Calculated properties

[r²SCAN+rVV10] HgCd2SeS2 (space group Cmc21), (110) surface, ending in HgCdSeS over Cd2S2: shift of the outer Hg atoms toward the vacuum, relative to the slab midplane = -0.37 Å, shift of the outer Se atoms toward the vacuum, relative to the slab midplane = 0.20 Å, shift of the outer S atoms toward the vacuum, relative to the slab midplane = 0.09 Å, shift of the outer Cd atoms toward the vacuum, relative to the slab midplane = -0.57 Å
[r²SCAN] barium indium tantalum oxide (Ba2InTaO6) (space group Fm-3m, No. 225), (100) face, terminated by O over 2 Ba, from the bulk band edges: ionization energy = 4.21 eV
[r²SCAN+rVV10] AlPS4 (space group P21/c): E_exf = 14.5 meV/Å^2, exfoliation energy = 56 meV atom⁻¹, monolayer IP = 6.38 eV, electron affinity E_EA of the free-standing monolayer = 3.56 eV, layer thickness z_max − z_min from atomic coordinates = 3.38 Å
[r²SCAN with HSE06 band edges] monoclinic NaSbS2, V_Na defect, growth conditions giving the lowest defect formation energy: charge-state +1 formation energy (E_F at the VB maximum) = 1.34 eV, charge-state 0 formation energy (E_F at the VB maximum) = 0.68 eV, charge-state -1 formation energy (E_F at the VB maximum) = 0.69 eV
[r²SCAN with HSE06 band edges] barium strontium oxide (BaSr3O4) (space group Cmmm, No. 65), Sr_Ba defect, growth conditions giving the lowest defect formation energy (remark: Its formation energy is below zero at every Fermi level, so either the crystal takes up this defect in bulk, or a competing phase that would limit it isn't listed): charge-state 0 formation energy (E_F at the VB maximum) = -0.36 eV
[r²SCAN] scandium cobalt germanide (ScCo6Ge4) (space group P-6m2, No. 187), (10-10) face, terminated by Sc over Co and, on the other side, terminated by 2 Co over Ge: γ_avg = 1.84 J m⁻², directionally averaged mean tensile surface stress f = -2.4 N/m
[HSE] stibnite-type Bi2S3, vanadium-for-Bi substitution, Wyckoff position 4c at (0.01, 0.25, 0.17): (+3/+2) thermodynamic transition level above the valence band edge = 0.29 eV, (+3/+2) thermodynamic transition level below the conduction band edge = 1.69 eV, (+2/+1) thermodynamic transition level above the valence band edge = 0.48 eV, (+2/+1) thermodynamic transition level below the conduction band edge = 1.51 eV, (+1/0) thermodynamic transition level above the valence band edge = 0.77 eV, donor ionization energy (+1/0) = 1.22 eV
[PBE0] monoclinic HfO2 (space group P21/c), Lu on Hf's site next to Lu on Hf's site (remark: the host may rearrange around Lu_Hf–Lu_Hf(0)): association energy (Lu_Hf[0] + Lu_Hf[0] ⇌ (Lu_Hf-Lu_Hf)[0], positive = bound) = 1.15 eV
[r²SCAN+rVV10] potassium palladium chloride (K2PdCl4) (space group P4/mmm, No. 123), (110) face, terminated by a half-occupied layer of K over Cl, from the bulk band edges: ionization energy = 4.83 eV
[HSE] Pb(OH)I (space group Pnma), N on O's site: (+2/+1) thermodynamic transition level above the valence band edge = 0.66 eV, (+2/+1) thermodynamic transition level below the conduction band edge = 3.03 eV, (+1/-1) thermodynamic transition level above the valence band edge = 0.93 eV, (+1/-1) thermodynamic transition level below the conduction band edge = 2.75 eV
[r²SCAN with HSE06 band edges] β-Si3N4 (space group P6_3/m, No. 176), Cd_Si defect (remark: further charges may be stable): ZPL energy for electron capture by the -1 charge state = 4.10 eV, relaxation energy E_rel (electron capture, initial charge -1) = 0.76 eV, mean phonon energy E_ph for capture of an electron by the -1 charge state = 93 meV, S (Huang–Rhys, lower bound) for e⁻ capture at q = -1 = 8.1, classical ΔE_b for nonradiative electron capture at charge -1 = 3.71 eV, vertical emission energy for radiative electron capture by the -1 state = 3.35 eV
[HSE] beta-TaLi3O4(010) slab, terminated by Li3O3 over TaO, from the bulk band edges: electron affinity = 1.05 eV
[r²SCAN+rVV10] BiSb3Te6 (space group Cm), (100) surface, ending in 2 Te over Sb: γ_avg = 0.16 J m⁻², cleavage energy E_cl = 20.4 meV/Å^2, directionally averaged mean tensile surface stress f = 0.2 N/m
[r²SCAN+rVV10] Pb0.633Ru0.367Te (space group Fm-3m), random alloy (remark: The cell didn't keep the structure that is given, since its atoms moved up to 1.8 Å from their sites, so its values are those of a distorted form): volume per atom = 28.4 Å³/atom
[r²SCAN] intermetallic Ho2Pd2In(110) slab (space group P4/mbm, No. 127), terminated by Pd over Ho2Pd2: work function = 4.02 eV
[HSE] lanthanum indium telluride (La3InTe6) (space group Cmc2_1, No. 36), (111) face, terminated by La over Te, from the bulk band edges: ionization energy = 5.31 eV
[r²SCAN with HSE06 band edges] scheelite-type KTcO4 (space group I41/a) (remark: only lower bounds): p-type pinning energy E_pin(p) − E_VBM = 1.78 eV, depth of the n-type pinning level below E_C = -0.91 eV
[HSE] zinc telluride (ZnTe), Cl_Te–H_i center: association energy (Cl_Te[+1] + H_i[+1] ⇌ (Cl_Te-H_i)[+2], positive = bound) = -0.28 eV, association energy (Cl_Te[+1] + H_i[-1] ⇌ (Cl_Te-H_i)[0], positive = bound) = 1.20 eV
[r²SCAN+rVV10 with HSE06 band edges] AuSeO3 (space group P-1), Cl on O's site, site 2i at 0.39 0.06 0.82 (remark: further charges may be stable): unpaired-electron count n_unp at a net charge of +1 = 0.00, unpaired-electron count n_unp at a net charge of 0 = 1, unpaired-electron count n_unp at a net charge of -1 = 0.00
[r²SCAN+rVV10] zinc beryllium telluride (ZnBeTe2) (space group Pmn2_1, No. 31), (122) face, terminated by Te over Zn2Be2Te2, from the bulk band edges: electron affinity = 3.07 eV
[r²SCAN] intermetallic Hf6Pd7Al16 (space group Fm-3m, No. 225), V_Hf[0] defect, μ_Hf at the Hf-rich limit: E_f (unrelaxed) = 3.57 eV, change in total magnetic moment = 0.0 Bohr magnetons
[r²SCAN+rVV10 with HSE06 band edges] In2AgSbTe2 (space group Cmc2_1, No. 36), F_Te defect, growth conditions giving the lowest defect formation energy: charge-state +1 formation energy (E_F at the VB maximum) = 1.64 eV, charge-state 0 formation energy (E_F at the VB maximum) = 1.28 eV, charge-state -1 formation energy (E_F at the VB maximum) = 1.35 eV, charge-state -2 formation energy (E_F at the VB maximum) = 2.12 eV, charge-state -3 formation energy (E_F at the VB maximum) = 3.07 eV
[r²SCAN] Fe3Ga2 (space group R-3m), (0001) surface, ending in half a plane of Fe over Ga: Fe magnetic moment (topmost sites, within atomic spheres) = 2.85 Bohr magnetons
[r²SCAN with HSE06 band edges] gallium aluminum nitride (Ga3AlN4) (space group Pm, No. 6), Mg_Al defect (remark: further charges may be stable): unpaired-electron count n_unp at a net charge of 0 = 1, unpaired-electron count n_unp at a net charge of -1 = 0.00